Within RPBE ΔSCF on r2SCAN+rVV10 geometries, an F atom (bonded to Ta, and to Mo of the surface; one of 3 alike) of intact adsorbed TaF5 on bare Mo(110) surface (coverage 0.89 per nm²) (remark: its lab check passed, but had no case like this; partly dissociated, with a bond stretched by over 18%) is found to have a F 1s BE (vs. EF, one-point calibration to experiment) of 684.89 eV.
An F atom (bonded to Ti of the surface) of reacted TaF5 (split into F4Ta (on Si and Ti) and F (on Ti)) on TiSi2(001) (Strukturbericht C54, clean surface) (coverage 0.64 per nm²) was studied in PBEsol ΔSCF on r2SCAN+rVV10 geometries (remark: its lab check passed, but had no case like this; the thin slab distorts; the surface is metastable, as it has a lower form; other products may be lower), where its F 1s BE (vs. EF, one-point calibration to experiment) equals 683.73 eV.
Within PBEsol ΔSCF on r2SCAN+rVV10 geometries, a surface F atom (bonded to Si, and to Al of the adsorbate; 0.1 Å above the adsorbate-free surface's top heavy atom) beside reacted AlEt3 (split into C4H10AlF (with F from the slab, on F) and C2H5 (on Si)) on fluorine-passivated Si(100)-2×1 surface with a single F on every dimer atom (coverage 0.85 per nm²) (remark: its lab check passed, but had no case like this; other products may be lower) is found to have an EB(F 1s) (adsorbate-free surface E_vac = 0, calibrated to one experimental line) of 692.73 eV.
Within HSE06 ΔSCF on r2SCAN+rVV10 geometries, an F atom (bonded to Si of the surface) of reacted hexafluorobutadiene (split into C2F3 (on N and Si), C2F2 (on N and Si) and F (on Si)) on clean (0001) surface of β-Si3N4 (coverage 0.67 per nm²) (remark: its lab check passed, but had no case like this; the surface is metastable, as it has a lower form; other products may be lower) is found to have an EB(F 1s) (adsorbate-free surface E_vac = 0, calibrated to one experimental line) of 691.42 eV.
A surface F atom (bonded to Hf; accepting an H bond from N; 1.6 Å below the adsorbate-free surface's top heavy atom) beside intact adsorbed NH3 on amorphous HfO2 with 6.7 F per nm² (coverage 0.84 per nm²) was studied in PBEsol ΔSCF on r2SCAN+rVV10 geometries (remark: its lab check passed, but had no case like this; one small patch, and a learned potential made the glass; the surface is metastable, as it has a lower form; a bond of the surface opens), where its EB(F 1s) (adsorbate-free surface E_vac = 0, calibrated to one experimental line) equals 690.53 eV.
Within r2SCAN ΔSCF on r2SCAN+rVV10 geometries, an F atom (bonded to In of the surface) of reacted NF3 (split into N (on In and P), 2 × F (on P) and F (on In)) on pristine InP(110) (coverage 0.68 per nm²) (remark: its lab check passed, but had no case like this; other products may be lower) is found to have an EB(F 1s) (adsorbate-free surface E_vac = 0, calibrated to one experimental line) of 687.69 eV.
Within r2SCAN ΔSCF on r2SCAN+rVV10 geometries, an F atom (in F5Mo; bonded to Mo; accepting an H bond from O; one of 4 alike) of reacted MoF6 (split into F5MoO (with O from the slab, on In) and F (on In)) on hydroxylated cubic bixbyite In2O3(111) (3.4 bridging OH/nm²) (coverage 0.56 per nm²) (remark: its lab check passed, but had no case like this; other products may be lower; less sure, as electrons probably drifted into a level that the hole pulls down) is found to have an EB(F 1s) (adsorbate-free surface E_vac = 0, calibrated to one experimental line) of 689.80 eV.
Within r2SCAN ΔSCF on r2SCAN+rVV10 geometries, an F atom (bonded to Si and Ge of the surface) of reacted XeF2 (split into Xe (with no bond to the surface), F (on Ge and Si) and F (on Si)) on Si0.5Ge0.5(100)(2×1) surface with one chlorine atom bonded to each end of every dimer (coverage 0.82 per nm²) (remark: its lab check passed, but had no case like this; one random arrangement of the alloy; other products may be lower) is found to have an EB(F 1s) (adsorbate-free surface E_vac = 0, calibrated to one experimental line) of 691.91 eV.
An F atom (bonded to 3 Ta of the surface; one of 2 alike) of reacted MoF6 (split into F4Mo (on Ta) and 2 × F (on Ta)) on bare θ-TaN(0001), ending in Ta (coverage 1.12 per nm²) was studied in PBEsol ΔSCF on r2SCAN+rVV10 geometries (remark: its lab check passed, but had no case like this; the surface is metastable, as it has a lower form; other products may be lower), where its F 1s BE (vs. EF, one-point calibration to experiment) equals 685.91 eV.
An F atom (in F5W; bonded to W; F-W 1.87 Å) of the adsorbed product of the step WF6 → WF5* + F* on bare Pt(111) (coverage 0.94 per nm²) was studied in r2SCAN ΔSCF on r2SCAN+rVV10 geometries (remark: its lab check passed, but had no case like this; the program warned about the relaxation's electronic state; the product may have lower forms; a charge-transfer final state, so the main line may lie higher), where its F 1s BE (vs. EF, one-point calibration to experiment) equals 683.52 eV.
An added F atom (bonded to 1 Si at 1.60 Å; 0.8 Å into the amorphous SiO2 from the interface at the Si face (0001) of 4H-SiC) at a Si dangling bond (backed by three C) with added F (charge 0; at the interface at the Si face (0001) of 4H-SiC) in a stack of nitrided 4H-SiC/SiO2 stack with (0001) and (000-1) interfaces was studied in r2SCAN ΔSCF on HSE06 geometries (remark: atoms' shifts narrowly missed their lab check; one small model of the interface), where its binding-energy separation between the F 1s core level and the 4H-SiC VBM (calibrated with one measured line) equals 684.64 eV.
Within PBEsol ΔSCF on r2SCAN+rVV10 geometries, an F atom (bonded to N; one of 3 alike) of intact adsorbed NF3 on bare W(110) (coverage 0.88 per nm²) (remark: its lab check passed, but had no case like this; at best metastable, as a reacted form is lower) is found to have a F 1s BE (vs. EF, one-point calibration to experiment) of 685.97 eV.